Calculated properties

| compound | symmetry | case | theory | remark | result |
|---|---|---|---|---|---|
| P substituting for Co at the Σ5 (310)[001] symmetric tilt grain boundary in fluorite CoSi2 | - | one solute atom per 0.89 nm² | RPBE | not checked against measurements | lowest segregation energy, referenced to a substitutional site in bulk CoSi2 (negative values favour segregation) -0.48 eV |
| Si-Sn bond breaking by HF2⁻(aq) in SiGeSn modeled as a SiH3-SnH3 cluster | - | 3 added explicit waters, c(etchant) = 1 mol/L, along the associative path | ωB97M-V/SMD//B3LYP-D4 | this method missed its lab check | electronic energy change on forming the reactant complex from the isolated reactants -17.0 kJ mol⁻¹; electronic energy of the first saddle point (Si–F bond formation) measured from the separated reactants 8.8 kJ mol⁻¹; electronic energy ΔE of the first intermediate (an adduct) with the separated reactants as zero -10.0 kJ mol⁻¹; electronic energy of the second intermediate (bond cleaved, new group on the central atom) relative to the separated reactants -18.5 kJ mol⁻¹; electronic energy of the third transition state relative to the separated reactants (Si-F forms and H transfer) -13.1 kJ/mol; electronic energy of the third intermediate relative to the separated reactants (with the bond broken and a new group on the center) -27.2 kJ/mol |
| surface reaction N(CH3)3_ads → CH3N(CH2)CH3_ads + H_ads on NiAl(110), Al/Ni termination | - | - | rev-vdW-DF2 | - | TS C···H distance (bond cleavage) 1.55 Å; ν‡ (magnitude of the imaginary frequency, fixed slab) 1034 cm-1; net adsorbate charge at the transition state from Bader analysis -0.41 e; ZPE correction to the forward barrier -0.17 eV |
| Pd | Fm-3m | stretched along [110], otherwise unconstrained | r²SCAN | a lower, probably false magnetic state was set aside; run without spin, though a magnetic state lies lower at the highest stress | dilatation at 1% applied strain in tension 0.2 %; dilatation at 2.5% applied strain in tension 0.5 %; dilatation at 3.8% applied strain in tension 0.6 %; dilatation at 4.4% applied strain in tension 0.7 %; dilatation at 5% applied strain in tension 0.7 %; dilatation at 7.5% applied strain in tension 1.0 % |